According to r2SCAN+rVV10, Na7O3(OH) (P4/nmm) has an exfoliation energy of 13.6 meV/Å². According to vdW-DF3-opt2, WSeS (tungsten sulfide selenide) (Pm) has an exfoliation energy of 22.7 meV/Å². At the r2SCAN+rVV10 level, 1T-vanadium(IV) sulfide shows an exfoliation energy of 23.7 meV/Å² and an exfoliation energy without the dispersion term of 5.3 meV/Å². At the r2SCAN+D4 level, Lu2C (R-3m) shows an exfoliation energy of 142.5 meV/Å² and an exfoliation energy without the dispersion term of 134.40 meV/Å². At the r2SCAN+D4 level, Ta3S2 (tantalum sulfide) (I4/mmm) shows an exfoliation energy of 26.3 meV/Å² and an exfoliation energy without the dispersion term of 9.6 meV/Å². According to r2SCAN+rVV10, Bi4Mo2O11(O2) (P1) has an exfoliation energy of 33.2 meV/Å² and an exfoliation energy without the dispersion term of 15.4 meV/Å². According to r2SCAN+U+rVV10, HfV3OF17 (Pc) has an exfoliation energy of 17.9 meV/Å². According to r2SCAN+rVV10, SbAsTe3 (P31c) has an exfoliation energy of 16.3 meV/Å².